formula & space group & case & theory & remark & surface energy [J/m2] \\
\hline
MnZrS$_3$ & P2$_1$/m, No. 11 & (001) facet, 14.4-Å-thick slab & optB86b-vdW & doubtful: it includes the strain energy of another functional's geometry & 0.57 \\
InNbO4 & P2/c & (010) surface, 5.8 Å film & r²SCAN & - & 0.87 \\
Mg$_5$Bi & P$\bar{6}$2m, No. 189 & (10$\bar{1}$0) facet, 9.6-Å-thick slab & AM05 & doubtful: it includes the strain energy of another functional's geometry & 0.84 \\
ScNi2Ge3 & I4/mmm & (101) surface, 7.7 Å film & HSE & doubtful: it includes the strain energy of another functional's geometry & 1.54 \\
ordered Mg$_{0.4}$Zn$_{0.6}$S$_{0.2}$Se$_{0.8}$ & R3m, No. 160 & (11$\bar{2}$0) facet, 6.0-Å-thick slab & GGA-PBEsol & - & 0.46 \\
MoPd$_8$ & I4/mmm, No. 139 & (110) facet, 17.4-Å-thick slab & GGA-PBEsol & - & 1.76 \\
YZr$_2$Ga & Cmcm, No. 63 & (110) facet, 8.3-Å-thick slab & SCAN+rVV10 & doubtful: it includes the strain energy of another functional's geometry & 1.72 \\
ScZn$_2$ & P6$_3$/mmc, No. 194 & (10$\bar{1}$0) facet, 13.5-Å-thick slab & PET-OMAD-S (machine-learned potential) & - & 1.40 \\
ZnTa$_2$O$_6$ (zinc tantalate) & P4$_2$/mnm, No. 136 & (001) facet, 18.3-Å-thick slab & HSE & - & 1.94 \\
Sr$_2$CuSi & R3m, No. 160 & (11$\bar{2}$0) facet, 4.2-Å-thick slab & PET-OMAD-S (machine-learned potential) & - & 0.68 \\
Zr$_2$RhAu$_6$ & C2/m, No. 12 & (010) facet, 7.7-Å-thick slab & SCAN+rVV10 & doubtful: it includes the strain energy of another functional's geometry & 1.87 \\
YSc$_2$S$_3$ & P$\bar{3}$m1, No. 164 & (10$\bar{1}$0) facet, 12.9-Å-thick slab & r²SCAN+SOC & doubtful: it includes the strain energy of another functional's geometry & 1.21 \\